Computed values

According to r2SCAN+rVV10, Ni on Hf's site in free-standing monolayer 1T-HfS2 (remark: not checked against measurements) has a formation energy when neutral (from fcc Ni and hcp Hf) of 5.67 eV.
At the optB88-vdW//rev-vdW-DF2 level, the splitting of an adsorbed Si2 molecule into 2 Si adatoms on Mo(110) (remark: not checked against measurements) shows a ΔE_rxn (species adsorbed separately) of 0.02 eV.
According to r2SCAN-D4//ωB97X-D3(BJ), the gas-phase dissociative ionization e⁻ + Al(tBu)Cl2 → AlCl2 + tBu⁺ + 2 e⁻ (remark: not checked against measurements) has an Eth (thermochemical, 0 K) of 9.43 eV.
At the DFT-LDA level, monoclinic (P21/c) HfO2 with Y on 12.5% of the cation sites, Ge on 6.25% of the cation sites and compensating vacancies on 3.12% of the O sites (stress-free, one quasi-random Hf26Y4Ge2O62 cell) (remark: not checked against measurements) shows an energy relative to the polar orthorhombic Pca2_1 phase of -26.2 meV per formula unit.
At the r2SCAN+rVV10 level, a single Ru adatom on Ga-substituted Cu(111) (Ga in 1/4 of the top layer) (remark: the added element's arrangement is assumed) shows a shortest distance to an Cu atom at the transition state of the lowest-barrier hop of 2.37 angstrom, an adatom height at the transition state of the easiest hop, relative to the clean surface's outermost atom of 1.68 angstrom, a Bader charge at the transition state for the most favourable hop of -0.04 e and a magnitude of the adatom's Hirshfeld magnetic moment (spin only) at the easiest hop's transition state of 2.18 Bohr magnetons.
According to r2SCAN on r2SCAN+rVV10 geometries, the reaction Ti-O + H2O → Ti-OH + H-O of one molecule with one Ti-O bond in amorphous SrTiO3 (at one 1.83 Å bond picked as typical, with the attacked Ti bonded to 5 O, and the leaving O to 2 Ti and 2 Sr at angles of 90°, 94° and 129° to the bond) (remark: not checked against measurements; a learned potential made the glass; other bonds change too; the search is unsure in glasses with a metal) has an encounter complex energy relative to the infinitely separated molecule and glass of 0.01 eV.
At the r2SCAN+rVV10 level, Al-substituted polar orthorhombic ZrO2 with Al on 6.25% of cation sites and 1.56% of the O sites vacant to compensate it (ε_biax = +2%, (111) film, one Zr30Al2O63 SQS, monodomain, axes: 1 long, 3 along P (P = 0 in fluorite)) (remark: not checked against measurements; the polar phase is strongly distorted) shows a C44 of 67 GPa, a C55 of 6 GPa and a C66 of 73 GPa.
According to one-shot HSE06 on r2SCAN+rVV10 orbitals and geometries, a slab model of the monoclinic ZrO2 (011) surface (P21/c, free-standing, 8 cation layers) (5 H2O adsorbed on each surface per 38 Å² cell) (remark: not checked against measurements) has an E_rel w.r.t. monoclinic P21/c bulk and H2O(g) at 0 K of -171.5 meV per cation.
According to ωB97M-V/C-PCM//B3LYP-D4, OH⁻-mediated Si–Ge bond scission in the SiGe model cluster Si(GeH3)F2-GeH3 in water (3 additional explicit water molecules, 1 M etchant, associative mechanism) (remark: this method missed its lab check; rough, as its top isn't a saddle; ωB97M-V's barriers for Ge and SiGe are far above those from measured etch rates) has a Gibbs free energy barrier at 25 °C (largest rise from the reactants or any preceding minimum) of 39.1 kJ mol⁻¹ and a log10 of the pseudo-first-order Eyring rate constant per bond in s⁻¹ at 25 °C and 1 mol/L etchant of 5.9.
At the r2SCAN+rVV10//rev-vdW-DF2 level, the (10-11) face of palladium silicide (space group P-62m, no. 189) (outer planes as cut: Pd/Pd/Pd/Si at depths of 0.0/0.3/0.8/1.0 Å) (remark: not checked against measurements) shows a work function φ of 4.58 eV. Experiment gives Pd2Si (P-62m) a work function of 5.1 eV.
At the r2SCAN+rVV10//rev-vdW-DF2 level, an adlayer of NH2 on Rh(111) (1.01 nm² cell) (remark: the surface itself rearranges; at best metastable in rev-vdW-DF2; a forced packing, past saturation; lies above a mixture of thinner and denser layers in rev-vdW-DF2; the slab's lower magnetic state isn't used) shows an average formation energy per adsorbate at a coverage of 13.9 nm⁻², relative to gas-phase NH3 and H2 of 0.42 eV.
At the r2SCAN meta-GGA level, a Zn atom (bonded to 5 O; 2.58 Å from the defect) at an O vacancy (charge 0; the missing O was bonded to 1 Ga and 2 Zn; nearest metals Zn at 1.6 Å, Ga at 1.6 Å, Zn at 2.2 Å, Zn at 2.6 Å and Ga at 3.3 Å) in amorphous In-Ga-Zn oxide (In:Ga:Zn = 1:3:6) (remark: such values missed their lab check; a learned potential made the glass) shows a ⁶⁷Zn NMR quadrupolar coupling parameter C_Q of 18.0 MHz and a quadrupole asymmetry parameter η of 0.53.
According to r2SCAN+rVV10, the band of the rock of CH3 bonded to N (mixed with the bend of OH bonded to Si; the 2nd highest in wavenumber of 4 such; one mode per cell) at the reacting site after the step O-H* + O-Hf(C5H5)(NMe2)2* → (O)2Hf(C5H5)(NMe2)* + HNMe2 (earlier: HfCp(NMe2)3 binds at O-H and loses NMe2 as HNMe2) on amorphous SiO2 with a surface OH density of 4.1 nm⁻² (1.5 nm² per periodic cell) (remark: one small patch, and a learned potential made the glass; the product may have lower forms) has a relative contribution of the named vibration to the band of 68 %.
According to PBE0-D3(BJ)//ωB97X-D3(BJ), the gas-phase ion-pair dissociation e⁻ + ZnF(NH2) → Zn(NH2)⁺ + F⁻ + e⁻ (remark: not checked against measurements) has an Eth (thermochemical, 0 K) of 10.02 eV.
At the ωB97M-V/SMD//B3LYP-D4 level, OH⁻-mediated Si–Sn bond scission in the SiGeSn model cluster Si(OH)3-SnH3 in water (3 additional explicit water molecules, 1 M etchant, associative mechanism) (remark: this method missed its lab check) shows an electronic energy of the pre-reaction complex with respect to the separated reactants of -96.2 kJ mol⁻¹, an electronic energy ΔE of transition state 1 (hydrogen transfer and Si–O bond formation) referenced to the free reactants of -44.6 kJ mol⁻¹, an electronic energy of the first intermediate (adduct) relative to the separated reactants of -75.8 kJ mol⁻¹, an electronic energy of TS2 (Si-Sn bond cleavage) relative to the separated reactants of -56.3 kJ mol⁻¹, an INT2 electronic energy relative to infinitely separated reactants (bond broken, new substituent on the central atom) of -155.4 kJ mol⁻¹ and an electronic energy ΔE of the third TS (transfer of H) measured from the isolated reactants of -101.5 kJ mol⁻¹.
At the rev-vdW-DF2//r2SCAN+rVV10 level, GaMe3 adsorbed on hydroxylated wurtzite ZnO(0001), with 5.6 bridging OH per nm² (molecular adsorption, coverage 0.92 nm⁻²) (remark: not checked against measurements; the slab has an unscreened polarization field; at best metastable, as a reacted form is lower in r2SCAN+rVV10; a bond of the surface opens) shows an electronic adsorption energy ΔE_ads, exothermic negative of -1.30 eV.
At the DFT (PBEsol) level, Sn on Mo's site in alpha-MoSi2 (space group I4/mmm) (remark: not checked against measurements) shows a ΔE^f (hydrostatic, ΔV/V0 = -1.5%) of 253 meV, a ΔE^f (hydrostatic, ΔV/V0 = +1.5%) of -256 meV, a formation energy relative to the unstrained crystal at -2% biaxial strain in the (001) plane of 642 meV, a formation energy relative to the unstrained crystal at +2% biaxial strain in the (001) plane of -814 meV, a formation energy change ΔE_form (uniaxial stress ∥ [100], -1% strain) of 118 meV and a formation energy change ΔE_form (uniaxial stress ∥ [100], +1% strain) of -150 meV.
According to r2SCAN meta-GGA, the vacancy-H pair (V(S)–H(i)) in zinc blende ZnS (space group F-43m, no. 216) (energetically preferred configuration in each charge state) (remark: not checked against measurements) has a trace of the relaxation volume tensor for q = +1, EF at the VBM of 2.0 Å3, a relaxation volume of the defect with charge +1, electron chemical potential at the CBM of 11.3 Å3, a lowest (most negative or least positive) strain derivative of the formation energy among defect orientations, (001) biaxial tension, charge state +1, Fermi level at the valence band maximum of -25 meV/%, a (dE_f/dε_∥)_max over orientations, (001) biaxial strain, tension positive, q = +1, EF = E_VBM of 27 meV/%, a dE_f/dε for uniaxial stress ∥ [110] (ε > 0 in tension, q = +1, EF = E_VBM, min. over orientations) of -18 meV/% and a max. dE_f/dε over orientations (uniaxial stress ∥ [110], tensile ε > 0, q = +1, EF = E_VBM) of 45 meV/%.
According to r2SCAN+rVV10//rev-vdW-DF2, the reaction CH3NCH* → CH3NC* + H* on Ni-terminated δ-Ni2Si(100) (axes b < a < c) (remark: the same calculation in rev-vdW-DF2 missed its lab check) has a forward barrier Ea,fwd, referenced to the adsorbed reactant of 0.94 eV.
According to rev-vdW-DF2, diffusion of H toward the bulk at the Al/Sc-terminated Al3Sc(111) surface (hydrogen at 1.1 atoms per nm², moving from its lowest energy minimum at depths up to 2.15 Å to its lowest at depths of 2.15 to 4.3 Å) (remark: not checked against measurements) has an overall electronic energy barrier (w/o ZPVE) of 0.37 eV, a zero-point energy correction to the barrier of 0 eV and a kinetic prefactor (300 °C) of 8.7e+12 s⁻¹.
According to r2SCAN meta-GGA, a Ga atom (with a share of the trapped electrons; neighbours O at 1.88, 1.90, 2.05 and 2.16 Å; nearest metal Zn at 2.91 Å; 1.86 Å from the defect) at an O vacancy (charge 0; the missing O was bonded to 1 In, 1 Ga and 1 Zn; nearest metals Zn at 1.6 Å, Ga at 1.9 Å, In at 1.9 Å, Ga at 2.6 Å and Ga at 3.0 Å) in amorphous InGaZnO4 (remark: a learned potential made the glass) has an additional s electron count in the atom's sphere compared with its defect-free value of 0.06.
According to B2GP-PLYP-D3(BJ)//ωB97X-D3(BJ), gaseous GeI4 (name: germanium tetraiodide) has a VIE of 9.43 eV.
According to B2GP-PLYP-D3(BJ)//ωB97X-D3(BJ), the gas-phase dissociative electron attachment e⁻ + WF6(PMe3) → WF5(PMe3) + F⁻ (remark: not checked against measurements) has an Eth (thermochemical, 0 K) of 0.60 eV.
According to HSE06 hybrid DFT, V_O near the interfaces of a HfO2/SiO2 bilayer on Si(001) (3.5 Å into the amorphous HfO2 from interface 2, the first interface of SiO2 with HfO2, at a site bonded to 3 Hf, Fermi level at the VBM of Si, against O2 molecules) (remark: one site in one model; the defect moves or rebonds away from this site; a lower structure may be missing; not checked against measurements) has a formation energy of the +2 charge state of 3.10 eV.
At the HSE06-D3//r2SCAN+rVV10 level, AlMe3 adsorbed on amorphous Si3N4 with 4.3 F and 4.3 NH per nm² (coverage 0.86 per nm², intact) (remark: not checked against measurements; one small patch, and a learned potential made the glass; counts from the monomer, though the vapour can be largely dimers; the surface is metastable, as it has a lower form) shows an electronic adsorption energy ΔE_ads, exothermic negative of -1.17 eV.
According to LAK, Li2PdGa (space group F-43m) (remark: not checked against measurements) has a product of bulk resistivity and electron mean free path, ρ₀λ, for constant mean free path of 8.17 ×10⁻¹⁶ Ω m².
According to HSE06 hybrid DFT, interstitial C next to interstitial N in diamond cubic Si (space group Fd-3m) (in its lowest form at each charge) has a formation energy relative to the unstrained crystal at -1.5% hydrostatic volume strain, charge -1, Fermi energy at the valence band edge of 144 meV, a formation energy relative to the unstrained crystal at +1.5% hydrostatic volume strain, charge -1, Fermi energy at the valence band edge of -140 meV, a change in defect formation energy at -2% biaxial strain in the (001) plane, most favorable orientation, charge state -1, Fermi level at the VBM of -279 meV, a change in defect formation energy at +2% biaxial strain in the (001) plane, most favorable orientation, charge state -1, Fermi level at the VBM of -617 meV, a ΔE_form (-1% strain, uniaxial stress ∥ [110], q = -1, EF at VBM, most stable orientation) of -127 meV and a ΔE_form (+1% strain, uniaxial stress ∥ [110], q = -1, EF at VBM, most stable orientation) of -216 meV.
According to ωB97X-D3(BJ), gaseous SbH2Ph⁻ (doublet, anion of: dihydrido(phenyl)antimony) (remark: the ion is at best metastable) has a maximum Hirshfeld spin population (α − β) of one monoatomic hydrogen ligand on the central antimony of 0.15 and a Hirshfeld spin population on the phenyl ligand of 0.26.
According to HSE06-D3(BJ)//r2SCAN+rVV10, the etch step (*Ge)3GeCl + HF(g) → (*Ge)3GeF + HCl(g) (HF replacing Cl) on Ge(111), with one Cl on each top Ge atom (1.25 nm² cell) (remark: not checked against measurements) has an E_ads = E(surface + reactant) − E(surface) − E(reactant) of -0.13 eV, a reaction energy from separated reactants to separated products of 0.49 eV, an energy of the adsorbed products relative to the separated reactants of 0.25 eV and a desorption energy E_des of the volatile product of 0.24 eV.
According to HSE06 on r2SCAN geometries, Zn substituting for Ga at an intrinsic stacking fault (ISF) on (111) in gallium arsenide (space group F-43m, no. 216) (net charge -1 e) (remark: not checked against measurements) has a dopant segregation energy at the site closest to the fault plane, taken from the side of the polar fault with the lower dopant energy, negative values meaning segregation is favored of 0.008 eV and a minimum segregation energy over sites near the planar fault, for the side of the polar fault on which the defect has the lower energy, negative if bound to the fault of -0.002 eV.
At the DFT-LDA level, wurtzite GaN with B on 16.7% of the cation sites ((0001) film at -1% biaxial strain, one quasi-random Ga40B8N48 cell, single domain) (remark: the same calculation in r2SCAN+rVV10 missed its lab check; functionals disagree widely) shows an effective thin-film piezoelectric coefficient d33,f (substrate-clamped, along the surface normal) of -0.88 pm/V.
According to transition-state theory with Eckart tunneling on PBE0-D3(BJ)//ωB97X-D3(BJ), the gas-phase reaction WF6 + cyclo[NHSiH2NHSiH2] → W(cyclo[NSiH2NHSiH2])F5 + HF (second reactant: a molecular model of a silazane ring of two Si; surface modeled: silicon nitride) (remark: not checked against measurements; a structure keeps a stray imaginary mode) has a common logarithm of the high-pressure limiting rate coefficient in cm³ molecule⁻¹ s⁻¹ at 100 °C of -26.0, a common logarithm of the high-pressure limiting rate coefficient in cm³ molecule⁻¹ s⁻¹ at 200 °C of -23.6, a common logarithm of the high-pressure limiting rate coefficient in cm³ molecule⁻¹ s⁻¹ at 300 °C of -22.0 and a common logarithm of the high-pressure limiting rate coefficient in cm³ molecule⁻¹ s⁻¹ at 400 °C of -20.9.